First-principles data

monoclinic hafnia, palladium on the hafnium site (Pd_Hf), charge -1, spin 1/2, about C1 symmetry, nucleus: O with 3 Hf at 2.14 to 2.25 Å and 1 Pd at 2.16 Å, 2.16 Å from the atom with the most spin / HSE06 hybrid DFT / isotropic part of the ¹⁷O hyperfine tensor -10.6 MHz / ¹⁷O anisotropic hfi parameter (A∥ − a)/2 -3.34 MHz / eQV_zz/h at the ¹⁷O nucleus -3.16 MHz / asymmetry parameter of the electric-field-gradient (EFG) tensor 0.22 / net spin within the atom's Voronoi cell 0.015 electrons / net s-electron spin within the atom's projector augmented-wave sphere 0.001 electrons
alpha-Al2O3 (R-3c), Ga on Al's site next to Zr on Al's site, charge 0, spin 1/2, about C1 symmetry, nucleus: O with 2 Al at 1.82 to 1.86 Å, 1 Ga at 2.07 Å and 1 Zr at 2.19 Å, 2.19 Å from the atom with the most spin / PBEsol on HSE06 geometries (remark: this charge is never the stable one) / isotropic part of the ¹⁷O hyperfine tensor -9.61 MHz / ¹⁷O anisotropic hfi parameter (A∥ − a)/2 -3.87 MHz / eQV_zz/h at the ¹⁷O nucleus 2.74 MHz / net spin within the atom's Voronoi cell 0.044 electrons
monoclinic zirconium dioxide (P2₁/c, No. 14), fluorine on the oxygen site neighboring niobium on the zirconium site (F_O–Nb_Zr), charge 0, spin 1, on the O site with 3 Zr at a mean 2.09 Å, about C1 symmetry, nucleus: O with 3 Zr at 2.14 to 2.24 Å and 1 Nb at 2.18 Å, 2.18 Å from the atom with the most spin / PBEsol on HSE06 geometries / isotropic part of the ¹⁷O hyperfine tensor 2.73 MHz / ¹⁷O anisotropic hfi parameter (A∥ − a)/2 1.50 MHz / eQV_zz/h at the ¹⁷O nucleus -1.57 MHz / net spin within the atom's Voronoi cell 0.060 electrons